Simulation summary

Task: estimate the r²SCAN result for LuMoO4 in P-1 (window: 120 400).
Answer: dS/dΩ of the strongest Raman line within 120–400 cm⁻¹ 452.5 10⁻⁹ per cm and steradian, total Raman dS/dΩ (non-LO modes, 120–400 cm⁻¹) 2343.8 10⁻⁹ per cm and steradian, peak area of the strongest Raman mode in the 120–400 cm⁻¹ region normalized to the area of the entire spectrum 10 % and ω_max(Γ) without LO-TO splitting 834 cm^-1

Task: estimate the perturbation theory for the Raman spectrum (r2SCAN, on rev-vdW-DF2's modes) result for Sb4O5Br2 in P21/c (window: 120 400).
Answer: dS/dΩ of the strongest Raman line within 120–400 cm⁻¹ 739.6 10⁻⁹ per cm and steradian, total Raman dS/dΩ (non-LO modes, 120–400 cm⁻¹) 1735.5 10⁻⁹ per cm and steradian and peak area of the strongest Raman mode in the 120–400 cm⁻¹ region normalized to the area of the entire spectrum 19 %